Simulation summary

Q: What does HSE06 give for Nb on In's site in InAl3P4 (P-43m) (an ordered alloy) (remark: less sure for a partly filled d or f shell; the host's gap may be too narrow)?
A: The (+2/+1) defect level above the top of the valence band is 0.30 eV, the (+2/+1) defect level below the bottom of the conduction band is 2.10 eV, the (+1/0) defect level above the top of the valence band is 0.92 eV and the donor ionization energy (+1/0) is 1.48 eV.

Q: What does HSE06 give for a defect pair of substitutional Ga and substitutional S in diamond-cubic Ge (net spin 0 μB at charge +1 and 1 μB at charge 0) (remark: depends on the cell's size; such energies were too low in their lab check)?
A: The vertical emission energy for recombination of a conduction band electron with the defect in charge state +1 is 0.18 eV, the E_opt (vertical), electron photoionization to the conduction band from charge 0 is 0.24 eV, the photon energy of vertical emission on hole capture at charge 0, if radiative is 0.55 eV and the vertical photoionization energy for hole emission from charge state +1 is 0.62 eV.

Q: What does r2SCAN on r2SCAN+rVV10 geometries give for a C atom (bonded to 2 N, and to Zr of the surface) of intact adsorbed 1,3-dimethylimidazol-2-ylidene on hydroxylated (-111) surface of monoclinic ZrO2 with 4.5 bridging OH groups per nm² (coverage 0.75 per nm²) (remark: a bond of the surface opens)?
A: The Q_Bader of C (ground state) is 0.73 e, the Bader atomic charge q(C) in the core-hole final state, hole charge counted is -0.09 e and the increase in the adsorbate's Bader electron population with the core hole (an overestimate of the charge transfer) is 0.18.

Task: estimate the RPBE on r2SCAN geometries result for Ti diffusing by the vacancy mechanism in Au (Fm-3m) (on Au's site, paired with a vacancy of Au) (remark: not checked against measurements; sensitive to the numerical settings; a moment differs between the k-meshes).
Answer: migration barrier in all three dimensions 1.09 eV

Task: estimate the HISS result for an interstitial O atom close to the interface of amorphous HfO2 with single-layer MoS2 (5.5 Å into the amorphous HfO2 from interface 1, bonded to 1 Hf + 1 O at charge +1, bonded to 3 Hf at charge -2) (remark: one site in one model; includes a wider rearrangement of the stack; the defect moves or rebonds away from this site; its depth differs with its charge; the same calculation in HSE06 missed its lab check).
Answer: (0/-2) charge transition level above the VBM of monolayer MoS2 1.24 eV

Q: What does harmonic transition-state theory on RPBE//rev-vdW-DF2 give for the reaction (CH3)3CNH2* → CH3C(CH2)(CH3)NH2* + H* on Ru(0001) precovered with 1.3 hfac per nm² (1.59 nm² cell, hfac: hexafluoroacetylacetonate) (remark: may be too fast, as any rise to the separated fragments isn't counted)?
A: The log10 of the forward rate coefficient in s⁻¹ at 200 °C is 6.8, the log10 of the forward rate coefficient in s⁻¹ at 300 °C is 7.8 and the log10 of the forward rate coefficient in s⁻¹ at 400 °C is 8.6.

Q: What does HSE06 give for a defect pair of a Zr dopant on a Si site and a missing Si atom in α-quartz SiO2 (net spin 0 μB at charge 0 and 1 μB at charge -1) (remark: a lower electronic state was found; the carrier changes its orbital on the way; one vibration describes it poorly; such barriers missed their lab check, and real ones can be far lower)?
A: The non-radiative electron-capture barrier by Marcus theory, starting from charge state 0 is 0.15 eV, the classical hole capture barrier at charge -1 from the configuration coordinate diagram is 0.00 eV and the Marcus hole-capture barrier, q = -1 is 0.09 eV.

Q: What does DD-r2SCAN give for a defect pair of a La dopant on a Hf site and interstitial F in monoclinic HfO2 (in its lowest form at each charge) (remark: not checked against measurements)?
A: The lowest eigenvalue of the elastic dipole tensor in charge state -2, with the Fermi level at the VBM (positive for lattice expansion) is 19.4 eV, the intermediate principal component of the defect elastic dipole in charge state -2, Fermi energy at the valence-band maximum, positive for a defect that expands the host is 23.2 eV and the largest elastic dipole eigenvalue at charge -2, Fermi energy at the valence-band maximum (positive if the lattice expands) is 30.6 eV.